Computed values

- orthorhombic Sr2PdGe (space group Amm2), at the lattice parameters of Ba2PdGe: PBEsol electrical resistivity at 300 K 81.4 micro-ohm cm
- Cr3Si-type V3Ni: r2SCAN electrical resistivity at 300 K 105.3 micro-ohm cm
- orthorhombic CdZr3N (space group Pmmm): r2SCAN electrical resistivity at 300 K 39.7 micro-ohm cm
- cubic MgHfIrZn (space group F-43m), at the lattice parameters of MgTiIrZn: r2SCAN electrical resistivity at 300 K 24.6 micro-ohm cm